DFT results

Compound	Symmetry	System	Theory	V/N [Å^3/atom]
Fe2Co	I4/mmm	at 8 GPa	AM05	10.6
W-Mo-Ru compound W₃Mo₃Ru₂	P4̄m2	-	r2SCAN+SOC	15.3